r²SCAN+SOC run on ScFe2GeC (Cmcm) finished: orbital moments (spins along a, Fe) = 0.033 μB